Computed values

monoclinic As2Te3(100) deposited on rhombohedral AlF3(0001); r²SCAN+rVV10; work of separation 0.20 J/m^2; shortest nearest-neighbour distance across the interface 2.78 Å; interface dipole potential -1.76 eV
trigonal Hf2N2S(0001) grown on trigonal CaZn2P2(0001); r²SCAN+rVV10 with HSE06 band edges; valence band offset of the film with respect to the substrate -0.93 eV; conduction band offset of the film with respect to the substrate -0.68 eV
hexagonal Mg(0001) deposited on trigonal ZrS2(0001); r²SCAN+rVV10 (remark: this method failed a lab check: work of separation); work of separation 0.82 J/m^2
P63mc MoN(10-10) on P4/mbm V3B2(100); r²SCAN+rVV10; work of separation 5.62 J/m^2; shortest nearest-neighbour distance across the interface 1.55 Å; work function of the film minus that of the substrate 0.66 eV
L12 VRh3(100) deposited on rhombohedral HgIn(01-12); r²SCAN+rVV10; work of separation 2.89 J/m^2; shortest nearest-neighbour distance across the interface 2.65 Å; work function of the film minus that of the substrate 0.73 eV
fcc Pd(111) deposited on hexagonal ZnS(0001)A [4H polytype]; r²SCAN+rVV10 (remark: this method failed a lab check: work of separation); work of separation 2.08 J/m^2
rhombohedral KPrS2(0001) deposited on hexagonal ZnS(10-10) [4H polytype]; r²SCAN+rVV10; work of separation 0.17 J/m^2; shortest nearest-neighbour distance across the interface 3.21 Å; interface dipole potential -0.83 eV
PbZrO3/Ba0.5Ca0.5SnO3 heterostructure on a (001) YLuO3 substrate; a dielectric-dependent hybrid + spin-orbit coupling; valence band offset of the first layer with respect to the second layer 1.492 eV; computed energy gap of the first layer 3.461 eV; computed energy gap of the second layer 3.921 eV
InAs/AlGaSb (Al content 37.5%) heterostructure on a (001) GaSb substrate; HSE06 + spin-orbit coupling; conduction band offset of the second layer with respect to the first layer 1.214 eV; valence band offset of the first layer with respect to the second layer -0.419 eV; computed energy gap of the first layer 0.263 eV; computed energy gap of the second layer 1.058 eV
Cu(001) on CaO(110) (rock salt structure); r²SCAN+rVV10; equilibrium interfacial distance d0 2.27 Å
film of Ag3Sn on Ge(100); DFT-r2SCAN; interface energy 0.71 J/m^2
film of CoSi on In2AsP(001); DFT-r2SCAN; interface energy 1.53 J/m^2
YSi on AlAs(001); DFT-r2SCAN; interface energy -0.46 J/m^2
Bi(0001) deposited on ZrC(001); r²SCAN+rVV10; work of separation 0.66 J/m^2; work of adhesion (capped at twice the metal surface energy) 0.62 J/m^2; Young's contact angle 0 degrees; equilibrium interfacial distance d0 2.89 Å
Cu(001) deposited on PbWO4(001); r²SCAN+rVV10 (remark: this method failed a lab check: a work of adhesion's change between two substrates); work of separation 0.88 J/m^2; work of adhesion (capped at twice the metal surface energy) 0.88 J/m^2; Young's contact angle 124 degrees
Mo(110) contact to SnO monolayer; r²SCAN+rVV10; work of adhesion W_adh for rigid separation 1.755 J/m^2; monolayer–substrate separation 2.573 Å; WF of the contact 4.678 eV; shift of the vacuum level caused by the 2D overlayer -0.688 eV
cubic Li2S(111) deposited on hexagonal InN(10-10); r²SCAN+rVV10; work of separation 0.87 J/m^2; shortest nearest-neighbour distance across the interface 1.94 Å; interface dipole potential -1.69 eV
B2 TbMg(100) deposited on tetragonal Mn3Ga(001); r²SCAN+rVV10; work of separation 2.54 J/m^2; shortest nearest-neighbour distance across the interface 3.08 Å; work function of the film minus that of the substrate -1.38 eV
orthorhombic OsAs2(010) grown on brownmillerite-type Ca2Al2O5(110); r²SCAN+rVV10 with HSE06 band edges; valence band offset of the film with respect to the substrate 0.46 eV; conduction band offset of the film with respect to the substrate -3.58 eV
rhombohedral Y2C(0001) deposited on antifluorite Na2Te(111); r²SCAN+rVV10 (remark: this method failed a lab check: work of separation); work of separation 0.34 J/m^2
trigonal NiTe2(0001) deposited on TiO2(101) [I4_1/amd]; r²SCAN+rVV10 with HSE06 band edges (remark: this method failed a lab check: a barrier's change between two metals on one substrate); n-type barrier height 0.26 eV; p-type barrier height 3.33 eV
film of Zr2Pd on AlN(10-10); r²SCAN with HSE06 band edges (remark: this method failed its lab check); n-type barrier height 2.39 eV; p-type barrier height 3.22 eV
rhombohedral Ga2O3(10-11) grown on scheelite-type HfGeO4(001); r²SCAN+rVV10 with HSE06 band edges; valence band offset of the film with respect to the substrate 0.55 eV; conduction band offset of the film with respect to the substrate -1.06 eV
HgMgTe (Hg content 56.25%)/CdTe heterostructure on a (110) CdTe substrate; HSE06 + spin-orbit coupling; conduction band offset of the second layer with respect to the first layer 0.296 eV; valence band offset of the first layer with respect to the second layer 0.009 eV; computed energy gap of the first layer 0.961 eV; computed energy gap of the second layer 1.266 eV